HSE06 predicts that trigonal Mg2Zn2S3Se in P3m1 (uniaxial strain ∥ [11-20]: -1%) has a computed smallest direct gap of 2.917 eV, an energy relative to the unstrained cell of 0.488 meV/atom and a uniaxial stress, positive in tension of -0.709 GPa.
PET-MAD-S 1.6 (machine-learned potential) predicts that tetragonal MgPbSeS in I41md has a lowest optical phonon at the zone centre (negative if imaginary) of -111.4 cm⁻¹.
HSE06 predicts that hexagonal Co3Si in P63/mmc (uniaxial strain ∥ [0001]: -2.4%) (remark: without LO-TO splitting) has a highest zone-center phonon of 404 cm⁻¹.
PBEsol predicts that tetragonal K2MgSnSe4 in I-4 has a volume of 31 Å³ per atom.
r²SCAN predicts that Au5Cu in P4/mmm has a lattice constant a of 2.934 Å, a lattice constant c of 11.53 Å, a density of 17.54 g/cm³ and a mean distance to the nearest neighbour of 2.785 Å.
WC gives tetragonal KNaMgTe2 in I-4m2 a hole mass (harmonic mean over directions) of 0.659 m_e, a shear modulus (Hill average) of 6.02 GPa, a Young's modulus (Hill average) of 16.35 GPa, an elastic constant C11 of 40.19 GPa and an elastic constant C12 of 9.43 GPa.
In experiments on Li3Bi (Fm-3m), the band gap is 0.7 eV (thermal gap). PBEsol gives hexagonal Li3Bi in P63/mmc a computed band gap of 0.3 eV.
LDA gives Ta2WMo in P4mm a volume of 16 Å³ per atom.
MS-PBEl gives Cs4Na2Li2TeSe3 in Fmm2 (at 3 GPa) a volume of 31 Å³ per atom.
LDA gives orthorhombic LiTlCl2 in Cmcm (lattice fixed to that of LiTlBr2) a computed band gap of 3.2 eV.
PBEsol+SOC gives cubic Ti3Rh in Fm-3m (remark: not the ground state) a density of states within about 0.2 eV of the Fermi level of 1.575 states/eV per atom, a largest spin moment on one atom of 0.803 μB and a largest orbital moment on one atom, in size of 0.018 μB.
PET-OMat-S (machine-learned potential) predicts that orthorhombic BaPtAu4 in Cmmm has a bulk modulus of 91 GPa.